First-principles data

Formula  System  Functional  Remark  Thermochemical reaction threshold ΔE(0 K) [eV]
the gas-phase ion-pair formation e⁻ + Hdmae → (CH3)2NCH2CH2⁺ (rearranged) + OH⁻ + e⁻  parent molecule: 2-dimethylaminoethanol  ωB97M-V//ωB97X-D3(BJ)  not checked against measurements  7.02